First-principles data

Compound  Space group  Case  Method  Lattice constant a [Å]  Lattice constant b [Å]  Lattice constant c [Å]  Mean distance from the doped site to its 4 nearest neighbours [Å]  Change in volume per atom [%]
orthorhombic Al4In3N7  Imm2, No. 44  point defect P(N) (next to 3 Al and 1 In), site fraction 1/14  r2SCAN  3.324  23.69  4.638  2.278  5.147